Computed values

| formula | method | result |
|---|---|---|
| cubic AuZn(110)/rhombohedral BiAlO₃(11-20) junction | r²SCAN+rVV10 | shortest nearest-neighbor distance across the interface 1.93 Å |
| tetragonal NbRu(101)/hexagonal AgAlO₂(10-10) junction | r²SCAN+rVV10 | shortest nearest-neighbor distance across the interface 1.93 Å; interfacial dipole energy -0.22 eV |
| tetragonal Pa(110)/orthorhombic SrN₆(001) junction | r²SCAN+rVV10 | shortest nearest-neighbor distance across the interface 2.10 Å; interfacial dipole energy 0.16 eV |
| tetragonal Mo₅Si₃(110)/trigonal GeO₂(10-11) junction | r²SCAN+rVV10 | shortest nearest-neighbor distance across the interface 2.20 Å; interfacial dipole energy -0.08 eV |
| tetragonal HfH₂(101)/orthorhombic ZnSb(010) junction | r²SCAN+rVV10 | shortest nearest-neighbor distance across the interface 2.17 Å; interfacial dipole energy -0.49 eV |
| hexagonal ZrNi₃(10-10)/trigonal Se(10-10) junction | r²SCAN+rVV10 | shortest nearest-neighbor distance across the interface 2.26 Å; interfacial dipole energy -0.03 eV |
| tetragonal In(110)/SiC(110) [F-43m] junction | r²SCAN+rVV10 | shortest nearest-neighbor distance across the interface 2.27 Å; interfacial dipole energy -0.97 eV |
| I4/mcm Nb5Ge3(211) on R-3m MgAl2Se4(0001) | r²SCAN+rVV10 | shortest nearest-neighbor distance across the interface 2.80 Å; interfacial dipole energy 0.56 eV |
| hexagonal TaB₂(10-11)/trigonal Te(10-10) junction | r²SCAN+rVV10 | shortest nearest-neighbor distance across the interface 2.25 Å; interfacial dipole energy 0.18 eV |
| orthorhombic TiSi(001)/cubic Ag₂MoO₄(111) junction | r²SCAN+rVV10 | shortest nearest-neighbor distance across the interface 1.91 Å; interfacial dipole energy -0.56 eV |
| cubic Pt(110)/cubic GaP(110) junction | r²SCAN+rVV10 | shortest nearest-neighbor distance across the interface 2.22 Å; interfacial dipole energy 0.80 eV |
| Pnma CoB(210) on I4mm Pb2ZrTiO6(110) [perovskite (100)] | r²SCAN+rVV10 | shortest nearest-neighbor distance across the interface 1.96 Å; interfacial dipole energy 1.33 eV |